Calculated properties

| Compound | System | Theory | Remark | Result |
|---|---|---|---|---|
| bare (010)-oriented β-Ga₂O₃ surface | surface O atom (bonded to 2 Ga, and to Al of the adsorbate; 0.4 Å above the adsorbate-free surface's top heavy atom) beside reacted AlMe3 (split into C2H6Al (on Ga and O) and CH3 (on Ga)), adsorption density 0.73 nm⁻² | r2SCAN ΔSCF on r2SCAN+rVV10 geometries | its lab check passed, but had no case like this; the surface is metastable, as it has a lower form; other products may be lower | binding energy Eb of the oxygen 1s level with respect to the vacuum level of the surface without adsorbates (calibrated to one measured line) 537.76 eV; binding energy offset of the oxygen 1s photoemission peak from the substrate's own peak 1.42 eV; O 1s initial-state shift vs. the substrate line 1.30 eV; screening component of the substrate-referenced oxygen 1s binding-energy shift 0.12 eV |
| pristine monoclinic HfO₂(-111) | O atom (bonded to C; one of 3 alike) of intact adsorbed dicobalt hexacarbonyl tert-butylacetylene, adsorption density 0.76 nm⁻² | HSE06 ΔSCF on r2SCAN+rVV10 geometries | its lab check passed, but had no case like this; at best metastable, as a reacted form is lower; less sure, as electrons probably drifted into a level that the hole pulls down | binding energy Eb of the oxygen 1s level with respect to the vacuum level of the surface without adsorbates (calibrated to one measured line) 538.33 eV; binding energy offset of the oxygen 1s photoemission peak from the substrate's own peak 2.85 eV |
| amorphous Ta₂O₅ bearing 4.7 OH groups per square nanometer | surface O atom (bonded to 2 Ta, and to Hf of the adsorbate; 1.9 Å below the adsorbate-free surface's top heavy atom) beside the adsorbed product of the step O-H* + O-Hf(NEtMe)3* → (O)2Hf(NEtMe)2* + HNEtMe (earlier: Hf(NEtMe)4 binds at O-H and loses NEtMe as HNEtMe), adsorption density 0.79 nm⁻² | PBEsol ΔSCF on r2SCAN+rVV10 geometries | its lab check passed, but had no case like this; one small patch, and a learned potential made the glass; the surface is metastable, as it has a lower form; the product may have lower forms | binding energy Eb of the oxygen 1s level with respect to the vacuum level of the surface without adsorbates (calibrated to one measured line) 535.21 eV; binding energy offset of the oxygen 1s photoemission peak from the substrate's own peak -0.13 eV |
| β-Si₃N₄(0001) (6.0 OH/nm², 6.0 NH/nm²) | surface O atom (bonded to H and Si, and to Al of the adsorbate; donating an H bond to N; 0.1 Å below the adsorbate-free surface's top heavy atom) beside intact adsorbed AlEt3, adsorption density 0.67 nm⁻² | PBEsol ΔSCF on r2SCAN+rVV10 geometries | its lab check passed, but had no case like this; the surface is metastable, as it has a lower form | binding energy Eb of the oxygen 1s level with respect to the vacuum level of the surface without adsorbates (calibrated to one measured line) 538.29 eV |
| α-cristobalite SiO2(101) with 4.9 single silanols per nm² | O atom (in a molecule with no bond to the surface; bonded to P; accepting 2 H bonds from O) of intact adsorbed PO(OMe)3, coverage 0.61 per nm² | HSE06 ΔSCF on r2SCAN+rVV10 geometries | its lab check passed, but had no case like this | binding energy Eb of the oxygen 1s level with respect to the vacuum level of the surface without adsorbates (calibrated to one measured line) 537.49 eV; binding energy offset of the oxygen 1s photoemission peak from the substrate's own peak -0.46 eV |
| clean wurtzite ZnO(10-10) | O atom (in C9H21O3Ti; bonded to C and Ti, and to Zn of the surface; one of 2 alike) of the adsorbed product of the step Ti(OiPr)4 → Ti(OiPr)3* + OiPr*, adsorption density 0.75 nm⁻² | r2SCAN ΔSCF on r2SCAN+rVV10 geometries | its lab check passed, but had no case like this; the product may have lower forms | binding energy Eb of the oxygen 1s level with respect to the vacuum level of the surface without adsorbates (calibrated to one measured line) 536.49 eV; binding energy offset of the oxygen 1s photoemission peak from the substrate's own peak 1.02 eV; O 1s initial-state shift vs. the substrate line 0.54 eV; screening component of the substrate-referenced oxygen 1s binding-energy shift 0.48 eV |
| fluorinated anatase TiO₂(101) bearing F at 5.2 terminal and 5.2 bridging sites per nm² | O atom (bonded to H and C; donating an H bond to F) of intact adsorbed acetic acid, adsorption density 0.86 nm⁻² | r2SCAN ΔSCF on r2SCAN+rVV10 geometries | its lab check passed, but had no case like this | binding energy Eb of the oxygen 1s level with respect to the vacuum level of the surface without adsorbates (calibrated to one measured line) 540.61 eV; binding energy offset of the oxygen 1s photoemission peak from the substrate's own peak 3.27 eV; O 1s initial-state shift vs. the substrate line 0.89 eV; screening component of the substrate-referenced oxygen 1s binding-energy shift 2.38 eV |
| clean In₀.₅Ga₀.₅As(110) | O atom (bonded to Ru, and to Ga and In of the surface) of intact adsorbed RuO4, adsorption density 0.69 nm⁻² | HSE06 ΔSCF on r2SCAN+rVV10 geometries | its lab check passed, but had no case like this; the alloy is an ordered stand-in; a bond of the surface opens; less sure, as electrons probably drifted into a level that the hole pulls down | binding energy Eb of the oxygen 1s level with respect to the vacuum level of the surface without adsorbates (calibrated to one measured line) 535.17 eV |